{"compound": "AlZn₂NaTe₄", "space_group": "No. 121", "method": "PBEsol", "Debye temperature derived from elastic moduli [K]": 167.9}
{"compound": "Ag₃LiI₄", "space_group": "No. 121", "method": "GFN1-xTB (tight binding)", "Debye temperature derived from elastic moduli [K]": 141.0}
{"compound": "AlRhIrTi", "space_group": "No. 119", "method": "HSE06", "Debye temperature derived from elastic moduli [K]": 476.0}
{"compound": "Mo3In", "space_group": "P4/mmm", "method": "HSE06", "Debye temperature derived from elastic moduli [K]": 387.9}
{"compound": "ZnAg₂SiS₂Se₂", "space_group": "No. 5", "method": "MACE-MPA-0 (machine-learned potential)", "Debye temperature derived from elastic moduli [K]": 216.5}
{"compound": "La₃Se₂SF₃", "space_group": "No. 155", "method": "PBEsol", "Debye temperature derived from elastic moduli [K]": 325.4}
{"compound": "LiGeP", "space_group": "P3m1", "method": "LDA", "Debye temperature derived from elastic moduli [K]": 350.0}
{"compound": "Al₆P₅As", "space_group": "No. 25", "method": "GFN1-xTB (tight binding)", "Debye temperature derived from elastic moduli [K]": 452.4}
{"compound": "AlNi₂Mo", "space_group": "No. 123", "method": "HSE06", "Debye temperature derived from elastic moduli [K]": 503.2}
{"compound": "Mg₂Cd₄Se₅Te", "space_group": "No. 8", "method": "PET-OMat-S (machine-learned potential)", "Debye temperature derived from elastic moduli [K]": 192.1}
{"compound": "Ga₂CdO₄", "space_group": "No. 74", "method": "GFN1-xTB (tight binding)", "Debye temperature derived from elastic moduli [K]": 345.6}
{"compound": "VW₂Si₆", "space_group": "No. 21", "method": "PBEsol", "Debye temperature derived from elastic moduli [K]": 625.5}
{"compound": "NbAlSrBaO₆", "space_group": "No. 216", "method": "PBEsol", "Debye temperature derived from elastic moduli [K]": 609.6}
{"compound": "AlAsO₄", "space_group": "No. 65", "method": "PBEsol", "Debye temperature derived from elastic moduli [K]": 854.2}
{"compound": "AlHg₂CuTeS₃", "space_group": "No. 1", "method": "PBEsol", "Debye temperature derived from elastic moduli [K]": 216.4}
{"compound": "ordered In₀.₅Ga₀.₅Se", "space_group": "No. 160", "method": "PBEsol", "Debye temperature derived from elastic moduli [K]": 228.1}